Within transition-state theory on optB88-vdW//r2SCAN+rVV10, the reaction O-H* + HfCpCl3 → O-HfCl3* + CpH (HfCpCl3 = trichloro(cyclopentadienyl)hafnium) at a full inhibitor layer of aniline (bound by aniline + OH* → C6H6N* + H2O; 4.2 per nm²), less one molecule per cell, on amorphous HfO$_{2}$ surface bearing 6.7 OH groups per nm² (in-plane cell area 1.19 nm², pressure of the gas 10 Pa) (remark: not checked against measurements; one patch of a glass that a learned potential made; with estimated vibrations) is found to have a log10(net TOF / s⁻¹) at 150 °C, without competing reactions of -7.2, a log10(net TOF / s⁻¹) at 250 °C, without competing reactions of -6.2 and a log10(net TOF / s⁻¹) at 350 °C, without competing reactions of -5.5.

The reaction Ru(tmm)(CO)3 → C7H5O3Ru* + H* (by C-H scission; Ru(tmm)(CO)3 = tricarbonyl(trimethylenemethane)ruthenium) at a full inhibitor layer of aniline (bound by aniline → C6H6N* + ½ H2; 3.0 per nm²) on clean (111) facet of Rh (0.99 nm² supercell) was studied in r2SCAN+rVV10 (remark: r2SCAN+rVV10's magnetism here may be an artefact), where its Bader charge of the reacting C atom at the transition state equals -0.22 e and its Bader charge of the reacting H atom at the transition state equals 0.01 e.

Within rev-vdW-DF2//r2SCAN+rVV10, MoO2Cl2 adsorbed on a full inhibitor layer of octylphosphonic acid (bound by OctPO3H2 → OctPO3H2*; 4.5 per nm²), less one molecule per cell, on amorphous Al$_{2}$O$_{3}$ surface bearing 7.2 OH groups per nm² (1.11 nm² supercell) (remark: not checked against measurements; includes a rearrangement of the surface; one patch of a glass that a learned potential made; the reference layer relaxed to a lower form; the slab has a lower form) is found to have an energy change on adsorption of the intact molecule (negative if bound) of -0.68 eV.

Within transition-state theory on r2SCAN+rVV10, the reaction ZrCp(NMe2)3 → Zr(C5H5)(NMe2)2* + NMe2* (ZrCp(NMe2)3 = (cyclopentadienyl)tris(dimethylamido)zirconium) at a full inhibitor layer of aniline (bound by aniline → C6H6N* + ½ H2; 4.5 per nm²), less one molecule per cell, on TiN (100), bare (in-plane cell area 1.78 nm², pressure of the gas 10 Pa) (remark: not checked against measurements; with estimated vibrations) is found to have an Arrhenius activation energy for reaction from the adsorbed state (250 °C) of 1.74 eV, a log10 A (s⁻¹), reaction from the adsorbed state, 250 °C of 8.1, a log10(k/s⁻¹) from the adsorbed state at 250 °C of -8.7, a log10 of the back-reaction rate constant in s⁻¹ at 250 °C of -3.9 and a log10 of the reactive uptake coefficient at 250 °C of -21.3.